DFT results

formula; space group; system; theory; binding energy of the lowest Q = 0 exciton [eV]; first bright exciton energy EX [eV]; 589 nm refractive index with excitonic contributions included
NaAlSiSe4; I-4; on the lattice of NaAlSiS4; HSE06+BSE; 0.404; 3.776; 2.632